Computed values

(101)-oriented alpha-cristobalite SiO₂ with 4.9 Q3 Si-OH surface sites per nm², band of the rock of CH3 bonded to N (mixed with the antisymmetric N-C stretch of CH3 bonded to N; the lower in wavenumber of 2 such; 9 modes per cell) at the reacting site after the step Hf-O-H* + Zr(NMe2)4 → Hf-O-Zr(NMe2)3* + HNMe2 (earlier: HfCl4 binds at O-H and loses Cl as HCl, then H2O replaces the grafted group's Cl with OH, releasing HCl (three times)), 1.6 nm² supercell
functional: r2SCAN+rVV10
remark: such values missed their lab check in r2SCAN+rVV10; the product may have lower forms
lowest harmonic normal-mode frequency within the band: 1065 cm⁻¹
harmonic frequency ω of the band's highest-frequency mode: 1147 cm⁻¹